Computed values

| crystal | space group | case | theory | calculated band gap [eV] | measured |
|---|---|---|---|---|---|
| zinc silicon nitride (ZnSiN2) | R3m | (0001) plane strained biaxially by +1.5% | rSCAN | 0.9 | - |
| beta-silicon nitride | - | relaxed from P63/m | PBE0@PBE | 6.5 | Si3N4 (amorphous): band gap 5.0 eV (298 K) |
| Cu3Co2Ni3 | P-4m2 | - | PBE | 0.0 | - |
| h-boron nitride | P6_3/mmc | uniaxial strain ∥ [1-100]: +1.5% | PBE0@PBE | 5.5 | unstrained BN (hexagonal, P63/mmc): band gap 6.4 eV (approximate) |